| compound | space group | case | theory | remark | result |
|---|---|---|---|---|---|
| HgBeS2 | I-42d | H(i) | r2SCAN with HSE06 band edges | - | unpaired-electron count n_unp at a net charge of +1 0.00; unpaired-electron count n_unp at a net charge of 0 1; unpaired-electron count n_unp at a net charge of -1 0.00 |
| Cu2CdSnSe2S2 | Fmm2 | V(S), growth conditions giving the lowest defect formation energy | r2SCAN with HSE06 band edges | further charges may be stable | E_f(q = 0, E_F = E_VBM) 1.10 eV |
| ilmenite-type MgSnO3 | R-3 | (10-14) surface, ending in half a plane of O over 2 O and MgSn, from the bulk band edges | r²SCAN | - | E_vac − E_VBM 7.95 eV |
| barium carbide (BaC2) | C2/c | (31-1) facet, BaC2 termination above BaC2 | r²SCAN | - | surface energy γ 0.63 J m⁻² |
| Ag8GeS6 | Pna21 | Cl on S's site, site 4a at 0.12 0.27 -0.01 | r2SCAN with HSE06 band edges | - | (+1/0) defect level above the top of the valence band 1.52 eV; (+1/0) defect level below the bottom of the conduction band 0.01 eV |
| Mn4Al13Si4 (100) surface | F-43m | Al termination above 5 Al, Al, 2 Si, 2 Mn and Al | r²SCAN | - | work function φ 4.37 eV |
| MnP-type ruthenium monophosphide | - | - | r²SCAN | - | first-neighbor distance r(Ru–P) 2.33 angstrom |
| baddeleyite-type hafnia | - | W(Hf)–V(O) | r²SCAN | - | E_rel (lowest found at r = 3.57 Å, q = +4, zero at the nearest pair) -0.06 eV; E_rel (lowest found at r = 3.73 Å, q = +4, zero at the nearest pair) -0.12 eV; E_rel (lowest found at r = 3.92 Å, q = +4, zero at the nearest pair) -0.01 eV; E_rel (lowest found at r = 4.28 Å, q = +4, zero at the nearest pair) -0.20 eV; E_rel (lowest found at r = 4.52 Å, q = +4, zero at the nearest pair) -0.13 eV; E_rel (lowest found at r = 4.77 Å, q = +4, zero at the nearest pair) -0.17 eV |
| RhGeTe | Pbca | Br(Te) | r2SCAN with HSE06 band edges | further charges may be stable | (+1/0) defect level above the top of the valence band 0.65 eV; (+1/0) defect level below the bottom of the conduction band 0.01 eV |
| Ag2MgFeF7 weberite (013) surface | - | 2 F termination above F, from the bulk band edges | HSE06 | - | E_vac − E_VBM 7.54 eV |
| Rb2WO4 | C2/m | (001) surface, ending in O over O and Rb | r²SCAN | - | surface energy γ 0.21 J m⁻² |
| tetragonal lanthanum vanadate | I41/amd | N(O) | r2SCAN with HSE06 band edges | - | FWHM at 300 K of the luminescence from hole capture by a centre of charge -1 0.64 eV |